## GaSeBr (space group P2_1/c, monoclinic)
DD-r2SCANH with spin-orbit coupling results
DD-r²SCANH direct–fundamental gap difference Eg,dir − Eg: 0.00 eV

## CsTlAg2Te2 (space group P-3m1, trigonal)
DD-r2SCANH with spin-orbit coupling results
DD-r²SCANH direct–fundamental gap difference Eg,dir − Eg: 0.07 eV

## CsCuSe (space group Cmcm)
DD-r2SCANH with spin-orbit coupling results
DD-r²SCANH direct–fundamental gap difference Eg,dir − Eg: 0.27 eV

## LaMoN3 (space group R3c)
DD-r2SCANH with spin-orbit coupling results
DD-r²SCANH direct–fundamental gap difference Eg,dir − Eg: 0.34 eV

## Tl3BrF2 (space group Cmcm, orthorhombic)
DD-r2SCANH with spin-orbit coupling results
DD-r²SCANH direct–fundamental gap difference Eg,dir − Eg: 0.07 eV

## IrPSe (space group P213)
DD-r2SCANH with spin-orbit coupling results
DD-r²SCANH direct–fundamental gap difference Eg,dir − Eg: 0.55 eV

## CaBeO2 (space group Pna2_1, orthorhombic)
DD-r2SCANH results
DD-r²SCANH direct–fundamental gap difference Eg,dir − Eg: 0.00 eV

## Rb2SnO2F2 (space group I4/mmm, tetragonal)
DD-r2SCANH with spin-orbit coupling results
DD-r²SCANH direct–fundamental gap difference Eg,dir − Eg: 1.00 eV

## Sr2Lu6O11 (space group C2/m)
DD-r2SCANH with spin-orbit coupling results
DD-r²SCANH direct–fundamental gap difference Eg,dir − Eg: 0.03 eV

## Na2CaO2 (space group Cc, monoclinic)
DD-r2SCANH results
DD-r²SCANH direct–fundamental gap difference Eg,dir − Eg: 0.11 eV

## Na4PbO4 (space group P-1)
DD-r2SCANH with spin-orbit coupling results
DD-r²SCANH direct–fundamental gap difference Eg,dir − Eg: 0.00 eV

## BiThOF5 (space group P2_1/m, monoclinic)
DD-r2SCANH with spin-orbit coupling results
DD-r²SCANH direct–fundamental gap difference Eg,dir − Eg: 0.01 eV

## RbLuS2 (space group R-3m, rhombohedral)
DD-r2SCANH with spin-orbit coupling results
DD-r²SCANH direct–fundamental gap difference Eg,dir − Eg: 0.91 eV

## YAlTe3 (space group R3m, rhombohedral)
DD-r2SCANH with spin-orbit coupling results
DD-r²SCANH direct–fundamental gap difference Eg,dir − Eg: 0.11 eV

## ordered K0.5Na0.5Br (space group R-3m, rhombohedral)
DD-r2SCANH with spin-orbit coupling results
DD-r²SCANH direct–fundamental gap difference Eg,dir − Eg: 0.00 eV

## ordered Mg0.5Hg0.5O (space group R-3m, rhombohedral)
DD-r2SCANH with spin-orbit coupling results
DD-r²SCANH direct–fundamental gap difference Eg,dir − Eg: 0.51 eV

## FeOCl-type zirconium nitride chloride
DD-r2SCANH with spin-orbit coupling results
DD-r²SCANH direct–fundamental gap difference Eg,dir − Eg: 0.00 eV

## RbCd(CO3)F (space group P-6c2, hexagonal)
DD-r2SCANH with spin-orbit coupling results
DD-r²SCANH direct–fundamental gap difference Eg,dir − Eg: 0.00 eV

## SrIn2Se4 (space group I422, tetragonal)
DD-r2SCANH with spin-orbit coupling results
DD-r²SCANH direct–fundamental gap difference Eg,dir − Eg: 0.03 eV

## Sr2SnO4 (strontium orthostannate) (space group P4_2/ncm, tetragonal)
DD-r2SCANH with spin-orbit coupling results
DD-r²SCANH direct–fundamental gap difference Eg,dir − Eg: 0.00 eV

## Rb2Sr(O2)2Ne (space group I-42d)
DD-r2SCANH with spin-orbit coupling results
DD-r²SCANH direct–fundamental gap difference Eg,dir − Eg: 0.13 eV

## ordered K0.5Na0.5LuO2 (space group R-3m, rhombohedral)
DD-r2SCANH with spin-orbit coupling results
DD-r²SCANH direct–fundamental gap difference Eg,dir − Eg: 0.00 eV

## ordered CsSr0.5Ca0.5Br3 (space group Fm-3m, cubic)
DD-r2SCANH with spin-orbit coupling results
DD-r²SCANH direct–fundamental gap difference Eg,dir − Eg: 0.00 eV

## vacancy-ordered double perovskite Rb2PtBr6 (space group Fm-3m)
DD-r2SCANH with spin-orbit coupling results
DD-r²SCANH direct–fundamental gap difference Eg,dir − Eg: 0.11 eV